* amorphous HfO₂ with 6.7 OH groups/nm², N atom (in C12H33HfN4; bonded to 2 C and Hf; one of 3 alike) of reacted Hf(NEtMe)4 (turned into C12H33HfN4 (with H from the slab, on O)), adsorbate coverage of 0.42 per nm²: PBEsol ΔSCF on r2SCAN+rVV10 geometries (remark: not checked against measurements; one small patch, and a learned potential made the glass; other products may be lower) N 1s BE shift with respect to N attached to 2 C and one Hf in gas-phase tetrakis(ethylmethylamino)hafnium -1.20 eV